DFT results

| Formula | Symmetry | System | Functional | Relative energy E_rel (reference: Pm ordering) [meV/atom] |
|---|---|---|---|---|
| MgZn3O4 | P1 | Cm order with 42% unlike pairs | SevenNet-0+D3(BJ) (machine-learned potential) | -0.238 |